Simulation summary

Mg2CaSb2 (No. 164)
functional: r2SCANh
calculated minimum direct energy gap: 2.44 eV
calculated SOC-corrected band gap: 1.42 eV
density: 3.89 g/cm³
E_hull (compound itself excluded from the hull): -99 meV per atom
expt.: density = 3.95 g/cm³ (Al2CaSi2 type, direct density measurement)

ordered Cs0.8K0.2Au (No. 156)
functional: DFT-PBE
atomic volume: 52.4 Å³ per atom

Al2ZnKAs3 (No. 131)
functional: r2SCAN+rVV10
density: 3.72 g/cm³
E_hull (compound itself excluded from the hull): 84 meV per atom
cohesive energy of the solid: 3.27 eV per atom

SnTiF8 (No. 13)
functional: hybrid DFT (HSE06)
calculated minimum direct energy gap: 6.47 eV